Simulation summary

Formula	Space group	System	Theory	Solution energy of Ta relative to its pure element [eV]	Enthalpy of solution of Ta at saturation [eV]	Lattice volume change per dissolved tantalum atom [Å^3]
V₃GaC	Cmcm	dilute Ta impurity	DFT (r2SCAN)	-0.05	0.30	4.5
Co8Pd	I4/mmm	dilute Ta solute	DFT (r2SCAN)	0.16	2.82	0.9
Ti₅Al₂C₃ MAX phase	-	dilute Ta impurity	DFT (r2SCAN)	-0.63	-0.19	1.3
ordered Hf₀.₂₅Zr₀.₇₅N	R3̄m	dilute Ta impurity	DFT (r2SCAN)	-1.00	0.53	-2.3
MoRu3	P-6m2	dilute Ta solute	DFT (r2SCAN)	-1.00	0.00	4.0
Nb₃B₄	Immm	dilute Ta impurity	DFT (r2SCAN)	-1.23	-0.01	-0.3